Simulation summary

At the r²SCAN level, potassium diffusion via vacancies in V₂AlC (vanadium aluminum carbide) [P6₃/mmc] (occupying the Al lattice site, associated with a missing Al atom) (remark: not checked against measurements; activation energies built on it missed their lab check) shows a migration barrier within the (001) plane of 1.44 eV and a peak energy of the highest impurity–vacancy exchange step, measured from the most strongly bound impurity–vacancy pair of 1.44 eV. At the PBE0-D3(BJ)//ωB97X-D3(BJ) level, the gas-phase dissociative electron attachment e⁻ + NbCl4(OiPr) → NbCl3(OiPr) + Cl⁻ (remark: not checked against measurements) shows a thermochemical threshold E_th(0 K) of -0.31 eV. According to r²SCAN, a complex of one oxygen vacancy and 2 fluorine atoms near the interface of amorphous Al₂O₃ with the β-Ga₂O₃(2̄01) substrate (1.1 Å into β-Ga₂O₃ from interface 1) (remark: one site in one model; includes a wider rearrangement of the stack; not checked against measurements) has a total binding energy with respect to 2 isolated F atoms (positive = stable), with the charge state held at +2 of 7.15 eV and a binding energy (positive if bound) relative to 2 free F atoms (Fermi level at the VBM of β-Ga2O3) of 7.15 eV. According to r2SCAN molecular dynamics, the N knock-on in Si₂N₂O (disilicon dinitride oxide) (sinoite (c < b < a), bonded to 3 Si, 200-atom model, 0 K, kick ~3° from [1̄00], 76° from aiming at a bonded neighbour, trajectory line 0.2 Å from the N atom 3.9 Å ahead) (remark: this method missed its lab check in oxides; from the kinematics of one head-on collision with a free atom) has a threshold Xe ion energy for any lasting displacement damage of 51.7 eV and a threshold electron energy for any lasting knock-on damage of 104 keV. At the r²SCAN level, platinum diffusion via vacancies in TiSi₂ (titanium disilicide) [Cmcm] (substituting for Ti, with an Ti vacancy partner, cell setting a < c < b) (remark: not checked against measurements) shows a solute–vacancy binding enthalpy at 0 K (positive when the pair is bound) of 0.26 eV. At the RPBE level, InAs (indium(III) arsenide) [F4̄3m] ((001)[110] shear loading, all other σ_ij = 0) (remark: the same calculation in r2SCAN missed its lab check) shows a theoretical shear strength at the first true-stress peak of 6.29 GPa. According to r²SCAN, migration of the silver interstitial in NbSi₂ (niobium disilicide) [P6₂22] (remark: not checked against measurements) has a 3D migration barrier of 0.73 eV and a formation energy of the highest transition state for Ag migration, referenced to bulk Ag of 5.69 eV. According to r²SCAN, NiSi (nickel monosilicide) [Pnma] (MnP-type, b < a < c, uniaxial strain perpendicular to (001), transverse lattice vectors fixed) has a stored elastic energy at 1.2% elongation of 1.3 meV atom⁻¹, a stored elastic energy at 3% elongation of 8.0 meV atom⁻¹, a stored elastic energy at 6% elongation of 30.1 meV atom⁻¹ and a stored elastic energy at 9% elongation of 63.1 meV atom⁻¹. According to r2SCAN+rVV10, the etch step CF4(g) → CF3 (on 1 O) + F (on 1 Ge) (CF4 breaking its C-F bond) on bare (110) surface of rutile GeO₂ (1.07 nm² surface cell) (remark: sensitive to the slab's thickness) has a pre-reaction highest occupied energy level of the slab with respect to vacuum of -8.28 eV, an energy of the lowest unoccupied state of the initial slab, referenced to vacuum of -6.02 eV and a difference in outward supercell dipole between the transition state and the starting surface (TS minus surface) of 1.14 e Å. According to r²SCAN, a Zn atom (bonded to 4 O; 3.03 Å from the defect) at interstitial H (charge -1; as a hydroxyl; nearest metals Ga at 2.3 Å, Zn at 2.4 Å, Zn at 2.6 Å, Zn at 2.7 Å and Zn at 3.0 Å) in amorphous Ga-Zn oxide (Ga:Zn = 1:2) (remark: such values missed their lab check; a learned potential made the glass; metals trap two of the electrons, and in HSE06 such forms are almost never as stable as charge +1; includes a lasting rearrangement of the glass) has a QCC C_Q for Zn-67 of -15.7 MHz and a quadrupole asymmetry parameter η of 0.52. At the HSE06-D3(BJ)//r2SCAN+rVV10 with a ωB97M-V cluster correction level, the reaction GeH3(g) + H* → GeH4(g) (abstraction by a radical) at a surface Si atom on H-passivated Si(111) (1.15 nm² surface cell) (remark: r2SCAN+rVV10 missed its lab check on barriers; a barrierless path may exist) shows a transition-state energy relative to the adsorbed state of 0.20 eV, a transition-state energy relative to the separated reactants of -0.08 eV, an activation energy of the reverse reaction starting from the adsorbed products of 0.33 eV and an overall activation energy, largest rise from any state to a later one, with desorption included of 0.21 eV. At the RPBE on r2SCAN geometries level, tin diffusion via vacancies in AlSc [Pm3̄m] (starting from an Sn_Sc–V_Sc pair, whose minimum-energy arrangement puts Sn on the Al sublattice) (remark: not checked against measurements; may not be converged with the cell's size; the host rearranges differently round the pair and the lone vacancy) shows a solute–vacancy binding enthalpy at 0 K (positive when the pair is bound) of 0.52 eV. According to RPBE on rescaled rev-vdW-DF2 geometries, Rh in place of one Mo atom 2.4 Å below the Si-terminated hexagonal MoSi2(10-11) surface (remark: the same calculation in rev-vdW-DF2 missed its lab check on pure metals) has a substitutional energy of Rh at the Mo site (μ_Rh and μ_Mo from the pure solids) of -0.27 eV and an E_segr from a like site at 4.6 Å depth to this site (negative if exothermic) of -0.60 eV. According to r²SCAN, interstitial O in amorphous In-Ga oxide (In:Ga = 1:2) (mean over sites) (remark: a learned potential made the glass; not checked against measurements; it may sooner change its charge at some sites; a lower hop is often missed) has a lowest single-hop barrier (charge -2, the spare oxide ion moves on) of 1.03 eV. According to transition-state theory on rev-vdW-DF2//r2SCAN+rVV10, the reaction Co(CO)3(NO) → Co(CO)2(NO)* + CO (neutral ligand's displacement) on β-Si₃N₄ (0001) surface with NH₂ and NH densities of 6.0 and 6.0 nm⁻², respectively (1.50 nm² surface cell) (remark: not checked against measurements; a higher saddle may lie on the way) has a base-10 logarithm of the rate constant (s⁻¹) at 300 °C, with the adsorbed state as the initial state of 3.6 and a base-10 logarithm of the rate constant (s⁻¹) at 400 °C, with the adsorbed state as the initial state of 4.9. According to RPBE//r2SCAN+rVV10, the removal of one surface atom as H2O(g) on HBr-covered rutile SnO₂(110) (7.0 HBr/nm², initially bare) (1.29 nm² surface cell) (remark: not checked against measurements; a rebuilt layer, which a real surface needn't reach; an upper bound; sensitive to the slab's thickness) has a lowest-energy removal cost among the sites examined, any ligands taken off the surface of 0.23 eV. According to collision-limit rate theory on CCSD(T)//ωB97X-D3(BJ), the bimolecular gas-phase exchange WOF₄ + AlI₃ → WOF₃I + AlFI₂ (remark: not checked against measurements; no saddle was found, and the real rate may be far lower) has a log10 of an upper limit on the rate constant (cm³ molecule⁻¹ s⁻¹) at 100 °C in the high-pressure limit of -9.8, a log10 of an upper limit on the rate constant (cm³ molecule⁻¹ s⁻¹) at 200 °C in the high-pressure limit of -9.7, a log10 of an upper limit on the rate constant (cm³ molecule⁻¹ s⁻¹) at 300 °C in the high-pressure limit of -9.7 and a log10 of an upper limit on the rate constant (cm³ molecule⁻¹ s⁻¹) at 400 °C in the high-pressure limit of -9.7. According to harmonic transition-state theory on RPBE//rev-vdW-DF2, the reaction Co(CH3CH(CH2)NC(CH3)NCH(CH3)CH3)* → Co* + CH3CH(CH2)NC(CH3)NCH(CH3)CH3* on Co/Si-terminated CoSi(100) precovered with 15.4 Si per nm² (surface cell area 1.56 nm²) (remark: the surface itself rearranges; the layer rearranges into a higher form than its reference, and a lower one may exist; the layer is metastable) has a log10 k_fwd (s⁻¹) at 200 °C of 0.2, a log10 k_fwd (s⁻¹) at 300 °C of 2.4 and a log10 k_fwd (s⁻¹) at 400 °C of 3.9. At the r2SCAN+rVV10//rev-vdW-DF2 level, the step NH₃* → NH₂* + H* on p-cymene-precovered Ru(101̄5) (0.6 p-cymene/nm²) (1.69 nm² cell, cymene: p-cymene) (remark: the same calculation in rev-vdW-DF2 missed its lab check on clean surfaces' barriers; the barrier may be too high, as the path starts above the reactants' lowest state; the search may have missed a lower arrangement of the layer; the clean surface's cell may differ in width) shows a ΔE_TS relative to the clean surface (gas-phase reference for both) of 0.20 eV. At the DLPNO-CCSD(T)/CBS//B3LYP-D4 plus ωB97M-V/SMD solvation with no outer waters and a literature proton hydration energy level, the acid–base equilibrium [Pt(C₂H₇NO)(H₂O)₂]²⁺ ⇌ H⁺ + [Pt(C₂H₆NO)(H₂O)₂]⁺ in aqueous medium (ligand, in any protonation state: ethanolamine) (remark: the same calculation in ωB97M-V/SMD missed its lab check; the method's mean absolute error on like measurements is 4.4 log units) shows an acid dissociation constant (pKa) at 25 °C of -0.9. At the transition-state theory on rev-vdW-DF2//r2SCAN+rVV10 level, the etch step *OH + *OH → *O + H2O(g) (H2O forming from OH and a neighbouring OH; once the site has reacted with 2 HCl) on bare monoclinic ZrO2(-111) (1.33 nm² cell) (remark: not checked against measurements; the initial surface may have a lower form; the products lie above the transition state) shows a log10 of the rate constant for crossing the barrier (in s⁻¹) at 25 °C of -9.7, a log10 of the rate constant for crossing the barrier (in s⁻¹) at 250 °C of 0.2 and a log10 of the rate constant for crossing the barrier (in s⁻¹) at 600 °C of 5.4. At the r2SCAN+rVV10 level, a 4-layer stack of GaS in AbbA CaaC BccB CbbC stacking (sites lettered from the bottom, anions in capitals) (remark: not checked against measurements) shows a valence band maximum with respect to the top-side vacuum level, at 0.03 of the Γ→K distance of -5.961 eV, a VBM weight on layer 1 from the bottom of 14 %, a VBM weight on layer 2 from the bottom of 38 %, a VBM weight on layer 3 from the bottom of 35 %, a VBM weight on layer 4 from the bottom of 12 % and a vacuum-aligned CBM at M (top-side vacuum reference) of -3.886 eV. At the optB88-vdW//rev-vdW-DF2 level, the surface reaction Hf(CH₂)* ⟶ Hf* + CH₂* over Si-terminated HfSi (210) in the b < c < a axis setting (remark: the same calculation in rev-vdW-DF2 missed its lab check) shows a transition-state energy relative to the adsorbed reactant of 0.94 eV. According to PBEsol on rescaled r2SCAN geometries, cleavage on the (01-12) plane of WC [P-6m2] (WC-type structure, cut between atomic planes 0.41 Å apart, with C outermost on one side and W on the other) (remark: not checked against measurements; may be of another magnetic state) has a relaxed W_sep (1×1 cell, total for the two surfaces) of 8.85 J m-2, an unrelaxed work of separation (both surfaces combined) of 11.01 J m-2 and a σ_max of the rigid traction–separation curve (estimated at the r²SCAN peak position) of 84.6 GPa. At the r2SCAN+rVV10 level, the reaction O-SiHMe2* + NH3 → O-SiMe2(NH2)* + H2 (co-reactant's ligand exchange; following O-H* + SiH2Me2 → O-SiHMe2* + H2; the grafted Si is bonded to one O of the surface) on SiO₂(101) (α-cristobalite, 4.9 single silanols/nm²) (1.63 nm² supercell) shows a zero-point vibrational energy (ZPVE) correction to the barrier from the adsorbed state of -0.07 eV, a vibrational zero-point contribution to the saddle-point energy relative to the reactants at infinite separation of 0.03 eV, a zero-point vibrational energy (ZPVE) correction to the adsorption energy prior to reaction of 0.10 eV and a change in zero-point energy from isolated reactants to isolated products of -0.14 eV. According to HISS, a substitutional chlorine dopant in C (carbon) [Fd3̄m] (overall spin moment 1 μB when the defect charge is +2, 2 μB when it is +1) (remark: the spin is unsure; such values missed their lab check) has an E(q = +2, R_eq of q = +1) − E(q = +2, R_eq of q = +2) of 0.64 eV, a Huang–Rhys factor in charge state +2, starting from the geometry of charge state +1 of 7.7, a 1D effective phonon energy ħΩ, charge +2, +2/+1 CCD of 83 meV, an E(q = +1, R_eq of q = +2) − E(q = +1, R_eq of q = +1) of 0.91 eV, a Huang–Rhys factor in charge state +1, starting from the geometry of charge state +2 of 12 and a 1D effective phonon energy ħΩ, charge +1, +2/+1 CCD of 78 meV. At the r2SCAN+rVV10 with PBEsol's Born charges and ε∞ level, a BaZrO₃-based perovskite alloy with 1 Ga on the Zr sublattice and 1 F on the O sublattice per 8 formula units (minimum-energy configuration among those sampled, fully optimized, P4 symmetry, a ≤ b ≤ c in pseudocubic notation, monodomain, clamped-cell response at 0 K) (remark: this method missed its lab check; functionals disagree on whether it's polar) shows a mean zero-frequency dielectric permittivity ε(0) of 40.5, a static ε_r (E ∥ a) of 38.9, a static permittivity ε_b of 38.9 and a static dielectric constant along c of 43.6. According to B3LYP-D4/C-PCM, the first transition state in the aqueous cleavage of the Sn-O bond of SnF3-OSi(OH)3 (a cluster model of a silicate of Sn) by H2O2 (keeping its O-O bond) (3 further explicit waters, etchant at 1 mol/L, a path on which the metal first binds the new group; at this point: Sn-O forms) has a Sn(central)–O(leaving) bond length of 1.983 Å, an imaginary-mode frequency ν_i (magnitude) of 48 cm-1, a length of the forming Sn–O bond of 2.652 Å and an attack angle relative to the bond to the leaving group of 89 deg. According to ωB97X-D3(BJ), the transition state of the gas-phase ligand exchange Sc(Me-amd)Cp2 + SiH2Cl2 → ScCp2Cl + SiH2ClN(C(CH3)(NCH3))(CH3) (singlet path, step 1 of 2; Me-amd: N,N'-dimethylacetamidinate) has a r(Si–N) for the bond made in the reaction of 1.86 Å and a bond order (Mayer) of the Si–N bond formed on going from reactants to products of 0.80. According to ωB97X-D3(BJ), the reactant complex of the gas-phase ligand exchange Mo((CH3)3CN)2(N(CH3)2)2 + SiH2Cl2 → Mo((CH3)3CN)2(N(CH3)2)Cl + SiH2ClN(CH3)2 (S = 0) has a r_Mo–N (bond cleaved in the reaction) of 2.12 Å, a MBO(Mo–N) for the bond broken during the reaction of 0.56, a r_Si–Cl (bond cleaved in the reaction) of 2.11 Å, a MBO(Si–Cl) for the bond broken during the reaction of 0.94, a r(Mo–Cl) for the bond made in the reaction of 3.07 Å and a bond order (Mayer) of the Mo–Cl bond formed on going from reactants to products of 0.25. At the r²SCAN level, Pca2₁ HfO₂ with 6.25% Er on cation sites, compensated by vacancies on 1.56% of O sites ((111) thin film, in-plane biaxial strain 0%, one Hf₃₀Er₂O₆₃ quasirandom supercell, homogeneous ferroelectric switching along the Pbcm path in which O²⁻ penetrates the cation planes) (remark: the same calculation in r2SCAN+rVV10 missed its lab check; real films switch at far lower fields) shows an E_c (intrinsic, max. path slope, forward) of 19.7 MV/cm and a homogeneous-switching coercive field from the path's steepest slope, backward of 19.2 MV/cm. According to r2SCAN ΔSCF, an added N atom (bonded to 3 Mo at 2.08 to 2.26 Å and 2 Hf at 2.20 to 2.24 Å; 1.4 Å outside the electrode's outer plane) at N on O's site (1.4 Å outside the electrode's outer plane) in a stack of m-HfO₂(010) between Mo(110) electrodes (remark: atoms' shifts narrowly missed their lab check; one small model of the interface; the oxide's binding energies are probably too high) has a Fermi-level-referenced N 1s binding energy (calibrated with one measured line) of 396.89 eV.